* VCr2TiC2 (space group No. 194): OFR2 (remark: doubtful) near-Fermi-level density of states (DOS, window half-width ≈ 0.4 eV) 0.701 states/eV per atom, highest spin moment of any atom 1.171 μ_B
* Fe14CoNi (space group I4/mmm), +2% biaxial strain in the (001) plane: WC near-Fermi-level density of states (DOS, window half-width ≈ 0.4 eV) 0.964 states/eV per atom, spin polarization near EF 7.51 %, highest spin moment of any atom 2.451 μ_B
* Pt4NbS6Se4 (space group No. 156), uniaxially strained by +2.4% along [11-20], zero transverse strain: rev-vdW-DF2 near-Fermi-level density of states (DOS, window half-width ≈ 0.4 eV) 0.280 states/eV per atom, total energy per atom referenced to zero strain 5.613 meV per atom, uniaxial stress σ (positive in tension) 3.886 GPa
* Al2InB5N8 (space group No. 156): r2SCAN+D3(BJ)-ATM near-Fermi-level density of states (DOS, window half-width ≈ 0.4 eV) 0.184 states/eV per atom
* MoNb2TaS8 (space group No. 25), +0.5% uniaxial deformation along [100]: r2SCAN+D3(BJ) near-Fermi-level density of states (DOS, window half-width ≈ 0.4 eV) 0.536 states/eV per atom, total energy per atom referenced to zero strain 0.238 meV per atom, uniaxial stress σ (positive in tension) 0.882 GPa
* Nb12AlSi5C6 (space group P-62m): PBEsol near-Fermi-level density of states (DOS, window half-width ≈ 0.4 eV) 0.397 states/eV per atom
* BiAg8Ca2Sb (space group No. 115), strained +4.5% in shear between [100] and [001]: HSE06 near-Fermi-level density of states (DOS, window half-width ≈ 0.4 eV) 0.312 states/eV per atom, total energy per atom referenced to zero strain 3.941 meV per atom, shearing stress (τ) 1.263 GPa
* SnP2 (space group No. 205): PBEsol+SOC near-Fermi-level density of states (DOS, window half-width ≈ 0.4 eV) 0.244 states/eV per atom
* Ta3NbFe4Co4Ga4 (space group P-43m), at 6 GPa: BEEF-vdW near-Fermi-level density of states (DOS, window half-width ≈ 0.4 eV) 0.553 states/eV per atom, spin polarization near EF 64.31 %, highest spin moment of any atom 0.581 μ_B
* In4Sc2Te3S5 (space group No. 6), strained +0.75% in shear between [100] and [010]: OFR2 near-Fermi-level density of states (DOS, window half-width ≈ 0.4 eV) 0.323 states/eV per atom
* Co6ZrP4 (space group No. 187), (10-10) biaxial strain, ε∥ = +2.4%, ε⊥ = 0: PBEsol near-Fermi-level density of states (DOS, window half-width ≈ 0.4 eV) 0.717 states/eV per atom, total energy per atom referenced to zero strain 21.33 meV per atom, ⟨σ∥⟩ (tension positive) 12.16 GPa
* Pd3Se4 (space group No. 227): r2SCAN near-Fermi-level density of states (DOS, window half-width ≈ 0.4 eV) 0.497 states/eV per atom, polycrystalline shear modulus in the Voigt-Reuss-Hill approximation 15.94 GPa, VRH-averaged elastic modulus E 45.33 GPa, second-order elastic constant C11 114.2 GPa, second-order elastic constant C12 87.93 GPa, second-order elastic constant C44 18.13 GPa
* W3NbS3Se5 (space group No. 156), (0001) biaxial strain, ε∥ = +2%, ε⊥ = 0: GFN1-xTB (tight binding) (remark: doubtful: it relaxed to a cell whose proportions differ from the given one's by over 8%) near-Fermi-level density of states (DOS, window half-width ≈ 0.4 eV) 0.347 states/eV per atom, total energy per atom referenced to zero strain 8.599 meV per atom, ⟨σ∥⟩ (tension positive) 3.673 GPa
* W4Cr3ReSn4 (space group Amm2): HSE06 near-Fermi-level density of states (DOS, window half-width ≈ 0.4 eV) 0.351 states/eV per atom
* Al6Fe5Mn (space group No. 123), strained +2.25% in shear between [110] and [001]: PBEsol near-Fermi-level density of states (DOS, window half-width ≈ 0.4 eV) 1.081 states/eV per atom, spin polarization near EF -58.53 %, highest spin moment of any atom 2.085 μ_B, total energy per atom referenced to zero strain 2.778 meV per atom, shearing stress (τ) 3.345 GPa
* Zr2OsCo (space group R-3m), +1.5% biaxial strain in the (110) plane: HSE06 (remark: not the ground state) near-Fermi-level density of states (DOS, window half-width ≈ 0.4 eV) 0.408 states/eV per atom, highest spin moment of any atom 1.892 μ_B, total energy per atom referenced to zero strain 7.074 meV per atom, ⟨σ∥⟩ (tension positive) 4.221 GPa